First-principles data

At the r2SCAN ΔSCF on r2SCAN+rVV10 geometries level, a surface Ir atom (bonded to H and 9 Ir; 1.2 Å below the adsorbate-free surface's top heavy atom; one of 2 alike) beside intact adsorbed Ta(NMe2)5 on (2×2)-O_fcc/Ir(111) at θ_O = 0.25 (adsorbed at an areal density of 0.98/nm²) (remark: its lab check passed, but had no case like this; at best metastable, as a reacted form is lower) shows an Ir 4f7/2 core-level binding energy (CLBE, Fermi-level reference, aligned to one measured peak) of 60.29 eV, a ΔBE(Ir 4f7/2) vs. the substrate peak of -0.52 eV, an Ir 4f7/2 BE shift from the substrate line (initial-state part only) of -0.56 eV and a screening component of the substrate-referenced iridium 4f7/2 binding-energy shift of 0.04 eV.